Crystal, Space group, System, Method, Enthalpy of formation [eV per atom]
Ga2AlAs3, P-4m2, P-4m2 order with 44% unlike pairs, DFT-PBEsol, -0.35